{"formula": "free pair of neutral fluorine and osmium atoms", "case": "lowest electronic state found, spin-unrestricted", "xc": "scalar-relativistic r²SCAN", "net number of unpaired spins at a separation of 1.1 Å": 1, "net number of unpaired spins at a separation of 1.2 Å": 1, "net number of unpaired spins at a separation of 1.3 Å": 1, "net number of unpaired spins at a separation of 1.4 Å": 3, "net number of unpaired spins at a separation of 1.5 Å": 3, "net number of unpaired spins at a separation of 1.6 Å": 3}
{"formula": "S replacing one Se atom in isolated 1L puckered SnSe", "xc": "dielectric-dependent range-separated hybrid r²SCAN", "stable defect charge q (EF = midgap) [e]": 0.00, "unique stable charge state [e]": 0.00}
{"formula": "InGaZnO4", "sg": "P2/m", "case": "Al on Zn's site next to a vacancy of In, Ga and Zn ordered in rows, charge -1, spin 1/2, on the In site with 6 O at a mean 2.19 Å, about Cs symmetry, nucleus: O with 1 Zn at 2.02 Å and 2 In at 2.22 to 2.23 Å, with the most spin", "xc": "DFT-HSE06", "¹⁷O hyperfine coupling (Axx + Ayy + Azz)/3 [MHz]": -50.6, "anisotropic part b of the ¹⁷O hyperfine interaction (A∥ = a_iso + 2b) [MHz]": -133, "¹⁷O quadrupole coupling constant [MHz]": -14.6, "quadrupole asymmetry parameter": 0.02, "net unpaired spin inside the atomic Voronoi polyhedron [electrons]": 0.927, "site-projected net spin of s character (PAW sphere) [electrons]": 0.013}
{"formula": "Mo(CO)5 adsorbed on the Si-terminated (112) surface of tetragonal MoSi2", "xc": "rev-vdW-DF2", "remark": "this method missed its lab check", "formation energy relative to Mo(s), CH4(g), H2O(g) and H2(g) [eV]": 8.42}
{"formula": "cluster of 4 Rh atoms on the bare RuAl(110) surface", "case": "lowest form found, unreacted with the surface", "xc": "DFT-PBEsol", "remark": "the same calculation in r2SCAN+rVV10 missed its lab check; a larger cell may hold a lower, longer shape", "energy released per atom when isolated adatoms aggregate into the cluster (positive if exothermic) [eV]": 0.30, "adatom detachment energy (one atom, final state an isolated adatom) [eV]": 0.11, "formation energy per atom with respect to bulk metal [eV]": 0.66, "energy released per atom on forming the adsorbed cluster from free gas-phase atoms (positive if exothermic) [eV]": 6.01, "dissociation energy into adsorbed 2-atom and 2-atom clusters [eV]": 0.50}
{"formula": "dissociation of PbBr⁻ into Pb⁻ and Br in the gas phase", "xc": "ωB97M-V//ωB97X-D3(BJ)", "remark": "not checked against measurements", "E_diss at 0 K [eV]": 3.59}
{"formula": "H-transfer step from adsorbed CH3CCH3 to the W(110) surface, CH3CCH3* → CH3CCH2* + H*", "xc": "harmonic transition-state theory on RPBE//rev-vdW-DF2", "base-10 logarithm of the forward reaction rate constant in s⁻¹ at 200 °C": 13.0, "base-10 logarithm of the forward reaction rate constant in s⁻¹ at 300 °C": 13.1, "base-10 logarithm of the forward reaction rate constant in s⁻¹ at 400 °C": 13.1, "300 °C reverse rate constant per site at unit coverages, log10(k/s⁻¹)": 2.2}
{"formula": "glassy SiO2", "case": "reaction Si-O + H2S → Si-SH + H-O of one molecule with one Si-O bond, at one 1.62 Å bond picked as typical, with the attacked Si bonded to 4 O, and the leaving O to 2 Si at an angle of 128° to the bond", "xc": "transition-state theory on r²SCAN+rVV10", "remark": "not checked against measurements; a learned potential made the glass; no tunnelling or back reaction", "log10 of the attempt frequency in s⁻¹ at 25 °C, including the zero-point energy factor": 14.1, "log10 of the rate constant in s⁻¹ from the pre-reaction complex at 400 °C": 2.4, "log10 of the reaction rate per bond in s⁻¹ at 400 °C, in equilibrium with the gas at 1 bar": -9.8, "log10 of the attempt frequency in s⁻¹ at 400 °C, including the zero-point energy factor": 13.3, "log10 of the rate constant in s⁻¹ from the pre-reaction complex at 900 °C": 6.8, "log10 of the reaction rate per bond in s⁻¹ at 900 °C, in equilibrium with the gas at 1 bar": -3.4}
{"formula": "clean, atomically flat fcc Cu(211)", "case": "primitive surface cell", "xc": "PBEsol + Boltzmann transport", "remark": "the same calculation in r2SCAN missed its lab check", "non-specularity 1 − p of electron scattering (0 if specular)": 0.384, "resistivity increase due to surface scattering times film thickness, per surface, for thick films, averaged over the direction of current flow [μΩ cm nm]": 4.58, "resistivity increase due to surface scattering times film thickness, per surface, for thick films carrying current along [01-1] [μΩ cm nm]": 3.71, "resistivity increase due to surface scattering times film thickness, per surface, for thick films carrying current along [1-1-1] [μΩ cm nm]": 5.45, "unrelaxed 1 − p, with p the Fuchs specularity parameter (0 for specular reflection)": 0.399, "thickness-normalized surface resistivity contribution, Δρ·t per surface, thick film, hypothetical perfectly diffuse surface [μΩ cm nm]": 11.94}
{"formula": "Si(111), with one CH3 on each top Si atom", "case": "recoil ejection of Si from the surface, kick along the outward normal to the Si atom, which has 4 Si-Si bonds to the surface and lies 3.09 Å below the highest atom, 1.15 nm² cell at 0 K, one trajectory after a recoil of 16.5 eV", "xc": "r²SCAN molecular dynamics", "potential energy change at 5.14 fs [eV]": 1.39, "potential energy change at 10.62 fs [eV]": 3.55, "potential energy change at 15.57 fs [eV]": 5.35, "potential energy change at 22.27 fs [eV]": 7.77, "potential energy change at 30.32 fs [eV]": 8.77, "potential energy change at 37.8 fs [eV]": 9.49}
{"formula": "(111) surface of TiN with a full oxygen overlayer where the next nitrogen layer would lie and hydrogen on every third oxygen atom", "case": "Hf atom (in C6H18HfN3; bonded to 3 N, and to O of the surface) of the adsorbed product of the step O-H* + Hf(NMe2)4 → O-Hf(NMe2)3* + HNMe2, coverage 1.08 per nm²", "xc": "PBEsol ΔSCF on r²SCAN+rVV10 geometries", "remark": "not checked against measurements; an idealized termination; the product may have lower forms; the hole is probably overscreened in this small cell; less sure for a transition metal in a compound", "core-level Hf 4f7/2 binding-energy shift (relative to Hf bonded to 4 N in gaseous Hf(NMe2)4, after adding the adsorbate-free surface's work function) [eV]": -0.63}
{"formula": "amorphous Al2O3 with 7.2 OH per nm²", "case": "reaction Zr(NMe2)4 → Zr(NMe2)3* + NMe2* (Zr(NMe2)4 = tetrakis(dimethylamido)zirconium), 1.11 nm² cell", "xc": "HSE06-D3(BJ)//r²SCAN+rVV10", "remark": "r2SCAN+rVV10 missed its lab check on barriers; crowded by its periodic images; one patch of a glass that a learned potential made; other bonds change too; the saddle may be that of another motion; the slab has a lower form", "transition-state energy relative to the separated reactants [eV]": -1.10}